RhPt8Al2 [C2/m], (100) surface, 13.3 Å film by PET-OMat-S (machine-learned potential) → surface energy per unit area 1.77 J/m²
NaPd3Si2 [Imm2], neutral Na vacancy (site 1 of 2), 36-atom cell, from the pure elements by HSE06 (remark: doubtful: it includes the strain energy of another functional's geometry) → defect formation enthalpy ΔHf 1.68 eV